Simulation summary

Formula; Space group; Case; Functional; Result
Mg3Ga2Te4O18; R32; (01-12) surface; r2SCAN; surface energy σ 1.1 J m-2
SiSe2; P42/nmc; -; the study of doping limits (r²SCAN+rVV10, against HSE06's band edges); "p-type doping limit relative to the valence band maximum -1.50 eV; upper limit of the Fermi level under n-type doping, measured down from the CBM -0.40 eV; larger of the n-type and p-type doping limits -0.40 eV"
ScZr2Ga; P4/mmm; -; r2SCAN; "theoretical density 6.03 g cm⁻³; decomposition energy (negative if stable) 83 meV atom⁻¹; cohesion energy 4.89 eV per atom; density of states at the Fermi level 0.97 per eV per atom"
NbTeSI2; P-1; -; r²SCAN+rVV10; "theoretical density 5.38 g cm⁻³; decomposition energy (negative if stable) 56 meV atom⁻¹; cohesion energy 3.68 eV per atom"
MoCu3AsSe3(010) slab; Pma2; -; r2SCAN; surface energy σ 0.7 J m-2
Ag4Tl5LiS10; I-4; temperature: 300, doping: 20; scattering in proportion to the density of states in r²SCAN with spin-orbit coupling; "Seebeck coefficient at 300 K and an electron concentration of 10²⁰ cm⁻³ with a scattering rate proportional to the density of states 4 μV/K; Seebeck coefficient at 300 K and a hole concentration of 10²⁰ cm⁻³ (scattering rate proportional to the DOS) 70 μV/K"
TlInCl2; P213; -; r²SCAN+rVV10; enthalpy of formation -1.1 eV per atom
FeRuSi2; Fm-3m; -; r2SCAN; volume per atom 11 Å³ per atom
InTe2; P-3m1; -; r²SCAN+rVV10, harmonic; "r2SCAN-calculated lowest optical vibrational frequency at Γ (minus sign for imaginary modes) 91 1/cm; highest optical phonon frequency at the Gamma point calculated with r2SCAN without LO/TO splitting 137 1/cm; lowest cell-doubling phonon frequency (r2SCAN, negative if imaginary) -32 1/cm; softest unstable phonon frequency calculated with the r2SCAN functional (negative, or 0 if there is none) -32 1/cm; highest phonon frequency calculated with r2SCAN 140 1/cm"
Nb3I6F; Cmce; -; r²SCAN+rVV10; enthalpy of formation -0.9 eV per atom
tetragonal Nb3Si; -; -; r2SCAN; "elongation of the equilibrium crystal habit 1.07; equilibrium morphology flatness 1; dominant facet family's share of the equilibrium crystal shape (ECS) area 30 %; mean surface energy of the equilibrium morphology 2.43 J m-2; E_form (5 nm NP) -0.159 eV per atom; Wulff crystal sphericity 0.96"
Ba2InVO6; Fm-3m; -; r2SCAN; computed E_gap 2.0 eV